Computed values

rev-vdW-DF2 run on monoclinic SnH2F2 (C2/c, #15) finished: conduction-band effective mass = 0.99 m₀
PBEsol run on rhombohedral MgAl2O4 (magnesium aluminum oxide) (R3m, #160) finished: conduction-band effective mass = 0.40 m₀
PBEsol run on CdLa2MnO6 (R-3) finished: conduction-band effective mass = 1.81 m₀
r2SCAN run on rhombohedral Zn5Mg2S5Se2 (R3m, #160) finished: conduction-band effective mass = 0.20 m₀
r2SCAN run on La4Ti3O12 (R-3), -3% biaxial strain in the (11-20) plane finished: conduction-band effective mass = 1.31 m₀
LDA run on orthorhombic C4H12Si (Pnma, #62), P = 4 GPa finished: conduction-band effective mass = 0.61 m₀
PBEsol run on CaMgTi4O10 (Amm2), -1% uniaxial strain along [001] (remark: doubtful) finished: conduction-band effective mass = 1.23 m₀
r2SCAN+D3(BJ) run on C18H10Cl2O2S2 (P-1), -3.6% uniaxial strain along [100], other dimensions held (remark: doubtful) finished: conduction-band effective mass = 6.57 m₀
EV93 run on SrGe2Te3 (Immm) (remark: doubtful) finished: conduction-band effective mass = 0.13 m₀
r2SCAN-L run on monoclinic C6H9N3S2 (P2_1, #4), +2.4% isotropic strain within the (001) plane finished: conduction-band effective mass = 3.15 m₀
TM run on hexagonal WSe2 (tungsten selenide) (P-6m2, #187), -3% isotropic strain within the (0001) plane finished: conduction-band effective mass = 0.42 m₀
mTASK run on triclinic GaB4As3PSb (P1, #1), P = 6 GPa (remark: doubtful) finished: conduction-band effective mass = 0.28 m₀